Simulation summary

transition-state theory on rev-vdW-DF2//r2SCAN+rVV10 (no better than guessing on published processes) predicts that the initial uptake of HfCl4 after the inhibitor 2,2,6,6-tetramethyl-3,5-heptanedione (enol) (100 Pa; a layer with a one-molecule gap in each cell wherever it stays) on bare Cu(111) as against amorphous HfO2 with 6.7 × 10¹⁴ OH/cm² (P_prec = 10 Pa) (remark: this method missed its lab check on sticking probabilities; first steps on ideal surfaces, not a film's selectivity; one patch of a glass that a learned potential made; the limits are for a further step that takes 1 s or no time; this approach missed its lab check on selectivity; uptake on Cu(111) is rough) has a lower limit of log10 of the uptake rate on Cu(111) over that on HfO2 (150 °C) of -8.8 and a upper limit of log10 of the uptake rate on Cu(111) over that on HfO2 (150 °C) of 0.0.